First-principles data

- amorphous In-Ga mixed oxide with a molar In-to-Ga ratio of 1:5, O atom (neighbours Ga at 1.83 Å (which has 4 O), Ga at 1.90 Å (5 O), Ga at 1.94 Å (5 O); H at 2.26 Å; 2.26 Å from the defect) at interstitial H (charge 0; as H on metal; nearest metals Ga at 2.1 Å, Ga at 2.1 Å, Ga at 2.6 Å, Ga at 3.0 Å and Ga at 3.1 Å): LAK on r2SCAN geometries (remark: a learned potential made the glass; this form is never the stable one in HSE06) one-third of the trace of the ¹⁷O hyperfine tensor -33.2 MHz, ¹⁷O hyperfine principal value (smallest in magnitude) -18.8 MHz, ¹⁷O HFC tensor principal value of intermediate magnitude -19.1 MHz, largest-magnitude principal component of the oxygen-17 hyperfine interaction -61.8 MHz
- t-HfO₂ (space group P42/nmc) with 6.25% W on the cation sublattice and 3.12% compensating cation vacancies per cation site, 0 GPa, Hf₂₉W₂O₆₄ quasirandom supercell, single configuration: r2SCAN+rVV10 (remark: the tetragonal cell is distorted, and is tetragonal only on average; the cell is held, and may deform if free) effective polar phonon frequency 242 cm-1
- F occupying the oxygen site in amorphous 1:1:2 In-Ga-Zn oxide, O site, original bond lengths Zn–O 1.98 Å, In–O 2.11 Å, Zn–O 2.13 Å, In–O 2.21 Å: DFT (r2SCAN) (remark: a learned potential made the glass; not checked against measurements; one site in one model) energy of the oxygen vacancy filling reaction with half a molecule of F₂ (defect charge 0 unfilled and +1 filled, Fermi level at the conduction band minimum, negative if favoured) -4.52 eV, energy of the oxygen vacancy filling reaction with half a molecule of F₂ (defect charge +2 unfilled and +1 filled, Fermi level at the conduction band minimum, negative if favoured) -4.83 eV
- Si(100)-2×1:H, with a single H on every dimer atom, reaction Si-H* + Hf(MeCp)2Me2 → Si-Me* + HfH(MeCp)2Me (Hf(MeCp)2Me2 = dimethylbis(methylcyclopentadienyl)hafnium), 1.18 nm² slab cell, gas phase at 10 Pa: transition-state theory on HSE06-D3(BJ)//r2SCAN+rVV10 (remark: r2SCAN+rVV10 missed its lab check on sticking probabilities; crowded by its periodic images; with estimated vibrations) log10 of the forward rate constant from the adsorbed state (s⁻¹) at 250 °C 0.8
- clean iridium (111) surface, reaction OH* → O* + H* (ligand's decomposition on a metal; following H2O → OH* + H), 1.02 nm² supercell: r2SCAN+rVV10 d(O–H) at the TS (bond cleaved) 1.44 Å, νi(TS), lower bound 1230 cm-1
- N occupying the oxygen site in amorphous 2:1:2 In-Ga-Zn oxide, O site originally coordinated by two Ga at 1.78 and 1.91 Å and one In at 2.15 Å: DFT (r2SCAN) (remark: a learned potential made the glass; not checked against measurements, and a related check on crystals missed; a single hole may be bound too weakly; one site in one model) effective correlation energy U 0.30 eV
- Ir/NiSi(010) (single adatom, clean surface, Pnma setting with b shortest): rev-vdW-DF2 (remark: the same calculation in r2SCAN+rVV10 missed its lab check on metal adatoms; the adatom is metastable, as it's lower once it enters or rearranges the surface; the thin slab distorts; the surface is metastable, as it has a lower form) energy of adsorption from the free atom (negative for stable adsorption) -8.197 eV
- amorphous In-Zn mixed oxide with a molar In-to-Zn ratio of 5:1, Zn atom (neighbours O at 1.87, 1.93, 1.99 and 2.00 Å; nearest metal Zn at 2.92 Å; 2.75 Å from the defect) at interstitial H (charge +1; as a hydroxyl; nearest metals Zn at 2.2 Å, In at 2.5 Å, In at 2.5 Å, Zn at 2.7 Å and In at 2.8 Å): HSE06 on r2SCAN geometries (remark: such values missed their lab check; a learned potential made the glass) nuclear quadrupole coupling constant C_Q of ⁶⁷Zn -21.8 MHz, asymmetry ηQ of the quadrupole coupling tensor 0.68
- cubic elemental tantalum (space group Im3̄m), pair of hydrogen and nitrogen interstitials, supercell, N_sites = 108: DFT (r2SCAN) (remark: not checked against measurements; only an order of magnitude, with no vibrational entropy) equilibrium log₁₀[c_pair/(c1 c2)] in dilute solution at 100 °C (c1 and c2 for unpaired atoms, all concentrations per host atom) 1.1, equilibrium log₁₀[c_pair/(c1 c2)] in dilute solution at 400 °C (c1 and c2 for unpaired atoms, all concentrations per host atom) 0.9
- adsorbed SiClF on silicon-terminated MoSi₂(101̄1) (hexagonal polymorph): rev-vdW-DF2 (remark: this method missed its lab check; some starts fell apart, so it may be short-lived) formation energy with HF(g), SiH₄(g), HCl(g) and H₂(g) as reference species -2.92 eV
- planar-constrained hexagonal h-GaN with 4.17% of the cations replaced by Zn and 4.17% by Hf, 0 GPa, Ga₄₄Zn₂Hf₂N₄₈ quasirandom supercell, single configuration: r2SCAN+rVV10 average AIM (Bader) charge of Ga 1.70 e, average AIM (Bader) charge of Zn 1.14 e, average AIM (Bader) charge of Hf 2.38 e, average AIM (Bader) charge of N -1.71 e
- the reaction CH3C(CH)CH3* → CH3C(C)CH3* + H* on Rh(111): RPBE//rev-vdW-DF2 ETS − EIS, with the adsorbed reactant as initial state 0.11 eV